Calculated properties

compound	space group	method	remark	formation energy [eV/atom]
Ge2SbGaSe5	P3m1	PET-OMat-S (machine-learned potential)	doubtful: it includes the strain energy of another functional's geometry	-0.3
ScYAl2N4	P-42m	PET-OMAD-S+D3(BJ) (machine-learned potential)	-	-1.5
Cu2GeSTe2	P3m1	PET-MAD-S 1.6 (machine-learned potential)	-	0.0
Mg8S7Se	P3m1	PBE	doubtful: it includes the strain energy of another functional's geometry	-1.4
Sn2RbCsCl6	P4/mmm	PBE	-	-1.4
MoW2NbTe8	Pmm2	PET-OMat-S (machine-learned potential)	doubtful: it includes the strain energy of another functional's geometry	-0.2
PdCo2Fe	P2/m	optB86b-vdW	-	0.1
SnGe3Se3Te	P4/mmm	PBE	doubtful: it includes the strain energy of another functional's geometry	-0.2
Al2Au3Co3	Fmmm	optB86b-vdW	doubtful: it includes the strain energy of another functional's geometry	-0.1
TmCo3Ag2	P6/mmm	PBEsol	-	0.2
AlB3N4	Imm2	LDA	doubtful: it includes the strain energy of another functional's geometry	-1.4
LiCu2Ni	P4/mmm	PET-OMat-S (machine-learned potential)	-	0.0